Computed values

[DFT-r2SCAN] La2FeRu2 [Immm, No. 71]: distance between the nearest iron and ruthenium atoms = 2.52 angstrom, distance between the nearest lanthanum and ruthenium atoms = 3.00 angstrom
[DFT-r2SCAN] YFe4In [F-43m, No. 216]: real relative permittivity (n² − k²) at 633 nm = 2.7, dielectric loss factor ε″ at 633 nm wavelength = 23
[DFT-r2SCAN] NaAgBi2S4 [I-4m2, No. 119]: electron effective mass = 0.21 mₑ
[r²SCAN+U] azurite Cu3(CO3)2(OH)2: ⟨V_Bader⟩(Cu) = 10.7 Å3, ⟨V_Bader⟩(H) = 2.1 Å3, ⟨V_Bader⟩(C) = 3.2 Å3, ⟨V_Bader⟩(O) = 13.6 Å3